Computed values

Crystal, System, Theory, Remark, Result
aqueous-phase [Zr(H₃SiO₄)(OH)₃(H₂O)₂], "distorted octahedral, singlet, ligand bound by 1 O, protonated at O ×3; ligand, in any protonation state: silicate", B3LYP-D4/C-PCM with no outer waters, -, O–H bond length for the most positively charged H 0.971 Å; zero-point vibrational energy (ZPVE) 345.2 kJ mol⁻¹; co-ordination number of the zirconium centre 6
aqueous-phase [Pb(NO₃)₂(H₂O)₂], "roughly pentagonal pyramidal, singlet, ligand bound by 4 O; ligand, in any protonation state: nitrate", B3LYP-D4/C-PCM with no outer waters, a structure keeps a stray imaginary mode, O–H bond length for the most positively charged H 0.972 Å; zero-point vibrational energy (ZPVE) 203.3 kJ mol⁻¹; co-ordination number of the lead centre 6
aqueous-phase [BiF₂(OH)(H₂O)₂], "distorted square pyramid, spin multiplicity 1", B3LYP-D4/C-PCM with no outer waters, -, O–H bond length for the most positively charged H 0.971 Å; zero-point vibrational energy (ZPVE) 162.5 kJ mol⁻¹; co-ordination number of the bismuth centre 5
aqueous [Cu(CH4N2O)(H2O)2]⁺, "distorted T-shaped, singlet, ligand bound by 1 carbonyl O; ligand, in any protonation state: urea", B3LYP-D4/C-PCM with no outer waters, -, O–H bond length for the most positively charged H 0.972 Å; zero-point vibrational energy (ZPVE) 294.6 kJ mol⁻¹; co-ordination number of the copper centre 3
[CoF₄(H₂O)₂]⁻ in aqueous solution, "octahedral, spin multiplicity 1", B3LYP-D4/C-PCM with no outer waters, -, O–H bond length for the most positively charged H 0.974 Å; zero-point vibrational energy (ZPVE) 155.6 kJ mol⁻¹; co-ordination number of the cobalt centre 6
aqueous [TiO(CH4N2O)(OH)2(H2O)2], "distorted octahedral, singlet, ligand bound by 1 carbonyl O; ligand, in any protonation state: urea", B3LYP-D4/C-PCM with no outer waters, -, O–H bond length for the most positively charged H 0.970 Å; zero-point vibrational energy (ZPVE) 369.4 kJ mol⁻¹; co-ordination number of the titanium centre 6
aqueous-phase [Cr(H₂O)₆]2+, "spin quintet, in an octahedral ligand field", B3LYP-D4/C-PCM with no outer waters, -, O–H bond length for the most positively charged H 0.972 Å; zero-point vibrational energy (ZPVE) 378.2 kJ mol⁻¹; harmonic vibrational frequency for symmetric stretching of the bonds to chromium 348 cm⁻¹; co-ordination number of the chromium centre 6
aqueous-phase [Co(NH₃)₃(OH)(H₂O)₂]2+, "octahedral, spin multiplicity 1", B3LYP-D4/C-PCM with no outer waters, -, O–H bond length for the most positively charged H 0.973 Å; zero-point vibrational energy (ZPVE) 486.1 kJ mol⁻¹; co-ordination number of the cobalt centre 6